- Ti-Al compound TiAl7 [C2/m], neutral Al vacancy (site 4 of 4), supercell size: 32 atoms, chemical potential limit: Al-rich: SevenNet-l3i5 (machine-learned potential) E_f 1.22 eV
- Np-Rh-In compound Np2Rh2In [P4/mbm], (100) surface plane, film thickness 3.7 Å: r2SCAN meta-GGA N(E) within ~0.2 eV of EF 0.651 states/eV per atom, near-EF spin polarization 8.45 %, maximum site-projected spin moment 3.619 μB
- scandium palladium oxide (Sc3PdO) [Cmcm], N incorporated on the O sublattice, 1/6 substitution: MACE-MPA-0 (machine-learned potential) substitution energy E_sub 2.48 eV
- Cs2SrCdAs2 [P-4m2]: B3LYP average volume per atom 38.4 Å³ per atom
- Cd4ZnSe2Te3 [Imm2], neutral Cd vacancy (site 4 of 4), periodic cell with 30 atoms: r2SCAN meta-GGA (remark: doubtful: the moment doesn't fit the electron count, so bands are partly filled on this k-mesh) calculated width of the largest electronic gap close to EF 0.973 eV, calculated E_LUMO − E_HOMO 0.000 eV
- In2CuAu3Sn3 [P3m1], (11-20) surface, 4.6 Å film: r2SCAN+SOC (remark: doubtful) N(E) within ~0.2 eV of EF 0.424 states/eV per atom
- LiSbF6 [R-3], (10-10) surface plane, film thickness 4.5 Å: r2SCAN meta-GGA mean nearest-neighbour distance 1.822 Å, slab thickness between the outermost nuclei 6.708 Å
- ZnInGeAs3 [Cm], (010) surface plane, film thickness 8.2 Å: SOGGA valence band maximum below the vacuum level 4.83 eV